DFT results

[r2SCAN+rVV10] unsupported 6-cation-layer ZrO₂ (001) slab cleaved from the monoclinic P21/c phase, 27 Å² surface cell with 2 O chemisorbed on each side of the slab in a peroxide configuration (remark: not checked against measurements): γ_surf (mean of both faces, relative to the crystal and free O2 at 0 K) = 2.10 J m-2, formation energy relative to monoclinic P21/c bulk and gas-phase O₂ at 0 K = 585.7 meV per cation, energy of the peroxide-bearing film minus that of the bare film and the O₂ consumed, per added O = 0.228 eV, absolute vacuum-level difference between the two surfaces = 0.00 eV, ionisation energy change ΔIE from the bare film (bulk band-edge reference, two-face average) = 1.19 eV
[r2SCAN on r2SCAN+rVV10 geometries] unsupported 5-cation-layer HfO₂ (-111) slab cleaved from the monoclinic P21/c phase, clean film held at -1.5% biaxial lattice strain (remark: not checked against measurements): γ_surf (mean of both faces, relative to the equally strained crystal) = 1.20 J m-2, E_rel (ref. bulk m-phase, P21/c, at zero strain) = 348.0 meV per cation, bulk energy difference ΔE (equally strained parent crystal minus unstrained monoclinic P21/c) = 30.8 meV per cation, absolute vacuum-level difference between the two surfaces = 0.00 eV
[r2SCAN+rVV10] unsupported 16-cation-layer Hf₀.₅Zr₀.₅O₂ (011) slab cleaved from the monoclinic P21/c phase, clean surfaces, Hf and Zr occupying alternate lattice planes (remark: not checked against measurements): γ_surf (mean of both faces) = 1.89 J m-2, E_rel (reference: bulk monoclinic P21/c) = 276.9 meV per cation, absolute vacuum-level difference between the two surfaces = 0.04 eV